DFT results

zirconium monotelluride, neutral Zr antisite on the Te site in a sheet, in the zirconium-rich limit, using a cell of 36 atoms; PBEsol (remark: doubtful); formation energy E_f 1.62 eV
Ga3AlP2Sb2 (Amm2), neutral Al monovacancy, pure-element reservoirs, 32-atom supercell; PET-OMAD-S (machine-learned potential); formation energy E_f 2.37 eV
AgFeI4 (I-4), neutral Fe monovacancy, pure-element reservoirs, 30-atom supercell; SCAN+rVV10 (remark: not the ground state; doubtful: it includes the strain energy of another functional's geometry); formation energy E_f 2.99 eV
Ta4Rh3 (P6/mmm), neutral Ta monovacancy (15-fold site), in the rhodium-rich limit, using a cell of 28 atoms; HSE06 (remark: doubtful: it includes the strain energy of another functional's geometry); formation energy E_f 3.43 eV
NaLiY2F8 (Cmcm), neutral F monovacancy (next to 2 Y), pure-element reservoirs, 24-atom supercell; HSE06; formation energy E_f 6.76 eV
In4N3P (P3m1), neutral In monovacancy (site 2 of 4), pure-element reservoirs, 32-atom supercell; HSE06 (remark: doubtful: it includes the strain energy of another functional's geometry); formation energy E_f 5.86 eV
CaF2 (Pnma), neutral F vacancy (4-fold site), 24-atom cell, Ca-rich; LDA (remark: doubtful: it includes the strain energy of another functional's geometry); formation energy E_f 0.95 eV
MgZn5S5Te (P3m1), neutral Zn monovacancy (site 2 of 5), pure-element reservoirs, 48-atom supercell; PBEsol (remark: doubtful); formation energy E_f 2.66 eV
ZrSnS3Se (C2/m), neutral Zr vacancy, 24-atom cell, from the pure elements; LDA (remark: doubtful: it includes the strain energy of another functional's geometry); formation energy E_f 7.53 eV
ZrTi2VS8 (P-1), neutral S monovacancy (site 3 of 4), pure-element reservoirs, 36-atom supercell; r²SCAN+D3(BJ)-ATM (remark: doubtful: it includes the strain energy of another functional's geometry); formation energy E_f 1.72 eV
Sc5Ag4In (P4/mmm), neutral Sc monovacancy (site 3 of 3), pure-element reservoirs, 40-atom supercell; r2SCAN; formation energy E_f 1.61 eV
BaFeSi3 (I4mm), neutral Si monovacancy (5-fold site), pure-element reservoirs, 25-atom supercell; optB86b-vdW (remark: doubtful: it includes the strain energy of another functional's geometry); formation energy E_f 0.93 eV